When rhombohedral K4HgP2 (space group R-3m) is calculated with DFT-PBE, the calculated electronic band gap is 0.94 eV.